Simulation summary

- 1T-SnSSe, two-dimensional structure, 2 ML: PBE0@PBE calculated minimum direct band gap 2.567 eV
- hexagonal lanthanum(III) oxide, neutral oxygen vacancy (4-fold site), 30-atom supercell at +1.5% equibiaxial strain parallel to (0001), La-rich growth conditions: PET-OMat-S (machine-learned potential) E_f 0.79 eV